First-principles data

Formula	Functional	Remark	Result
P63/mmc Ti(0001) on I41/amd BaCu2O2(100)	r2SCAN+rVV10	this method failed a lab check: work of separation	work of separation (WoS) 2.89 J/m^2
Fm-3m Mg2Si(110)/I-42d AgAlTe2(101) interface	r2SCAN+rVV10 with HSE06 band edges	-	hole barrier from the film into the substrate 0.64 eV; electron barrier from the substrate into the film -0.79 eV
Fm-3m InTe(110) on top of R-3m RbHoO2(10-14)	r2SCAN+rVV10 with HSE06 band edges	this method failed a lab check: a barrier's change between two metals on one substrate; 4f levels left out	Schottky barrier to the conduction band 2.96 eV; Schottky barrier to the valence band 2.10 eV
Fm-3m ThSe(100)/P4/nmm BaZrN2(001)	r2SCAN+rVV10	-	minimum atom–atom distance between film and substrate 2.42 Å; interface dipole barrier 2.49 eV
Sb(0001) on SiO2(0001) (quartz structure)	r2SCAN+rVV10	this method failed a lab check: a work of adhesion's change between two substrates	interfacial cleavage energy 0.19 J/m^2; adhesion energy Wad (capped at twice the metal's surface energy) 0.19 J/m^2; contact angle 112 °
In0.3125Al0.6875As0.25Sb0.75/InAs0.4375P0.25Sb0.3125 heterojunction on GaSb(001)	HSE06 + spin-orbit coupling	-	electron barrier from the first layer into the second layer -1.119 eV; hole barrier from the first layer into the second layer -0.009 eV; calculated bandgap of the first layer 1.292 eV
I4/mmm Rb2HgO2(001)/Fd-3m Ge(100) interface	r2SCAN+rVV10 with HSE06 band edges	-	hole barrier from the film into the substrate -0.53 eV; electron barrier from the substrate into the film 2.19 eV
largely disordered Lu3Zn on amorphous Al2O3	r²SCAN	a learned potential made the glass; this method failed its lab check	gate electrode EWF 3.138 eV
Rh(001)/TiSi-terminated Mn5Si3-type Ti5Si3(10−11) interface	r2SCAN+rVV10	-	interface distance d_int 0.97 Å
R-3m B13C2(0001)/R-3c AlF3(0001)	r2SCAN+rVV10	-	minimum atom–atom distance between film and substrate 1.42 Å; interface dipole barrier -1.82 eV
Ag(001) on BaF2(110) (fluorite structure)	r2SCAN+rVV10 with HSE06 band edges	-	Schottky barrier to the conduction band 4.04 eV
P-3m1 HfS2(0001)/P6322 SrTa4O11(11-20)	r2SCAN+rVV10	-	work of separation (WoS) 0.39 J/m^2; minimum atom–atom distance between film and substrate 2.71 Å
monolayer phosphorene on Au(110)	r2SCAN+rVV10 with HSE06 band edges	this method failed a lab check: a barrier's change between two contacts, against spectra	Schottky barrier to the conduction band 0.447 eV; Schottky barrier to the valence band 1.07 eV
single-layer MoTe2/Pb(100) interface	r2SCAN+rVV10 with HSE06 band edges	this method failed a lab check: a barrier's change between two contacts, against spectra	Schottky barrier to the conduction band 0.453 eV; Schottky barrier to the valence band 0.922 eV
P21/c Ca3WO6(010)/Pnnm OsSb2(110) interface	r2SCAN+rVV10 with HSE06 band edges	-	hole barrier from the film into the substrate -2.71 eV; electron barrier from the substrate into the film 1.02 eV
Tl(0001) on W2B(101) (CuAl2 structure)	r2SCAN+rVV10	-	interfacial cleavage energy 2.05 J/m^2; adhesion energy Wad (capped at twice the metal's surface energy) 0.94 J/m^2; contact angle 0 °; interface distance d_int 2.17 Å
CuS/6H-SiC(0001) Schottky junction	r2SCAN with HSE06 band edges	this method failed its lab check	Schottky barrier to the conduction band 0.92 eV; Schottky barrier to the valence band 1.98 eV
Ti(0001)/FeB-type TiSi(001) interface	r2SCAN+rVV10	this method failed its lab check	interfacial cleavage energy 4.32 J/m^2; adhesion energy Wad (capped at twice the metal's surface energy) 4.32 J/m^2
single-layer WSi2N4/Zn(0001) interface	r2SCAN+rVV10	-	energy per unit area to separate the interface into unrelaxed slabs 0.363 J/m^2; vertical distance between the monolayer and the surface 3.407 Å; work function Φ of the contact 4.179 eV; ΔE_vac on adding the sheet -0.358 eV
GeO2/Ge(001)	r2SCAN+rVV10	an idealized interface; not checked against measurements	static (relaxed-ion) inverse interfacial capacitance 0.7 m²/F; ΔEOT (relaxed ions) 0.2 Å
single-layer PdS2/1T-TaS2 interface	r2SCAN+rVV10	-	energy per unit area to separate the interface into unrelaxed slabs 0.280 J/m^2; vertical distance between the monolayer and the surface 3.095 Å; work function Φ of the contact 5.194 eV; ΔE_vac on adding the sheet -0.022 eV
Pnma YCrO3(001) on F-43m GaP(110)	r2SCAN+rVV10 with HSE06 band edges	-	hole barrier from the film into the substrate -1.53 eV; electron barrier from the substrate into the film 0.69 eV
Pnnm RuP2(101) on R-3m LaCuO2(01-12)	r2SCAN+rVV10	-	work of separation (WoS) 1.47 J/m^2; minimum atom–atom distance between film and substrate 1.67 Å; interface dipole barrier 2.03 eV
Ru(0001)/wolframite-type ZnWO4(010) interface	r2SCAN+rVV10	this method failed a lab check: a work of adhesion's change between two substrates	interfacial cleavage energy 1.43 J/m^2; adhesion energy Wad (capped at twice the metal's surface energy) 1.43 J/m^2; contact angle 124 °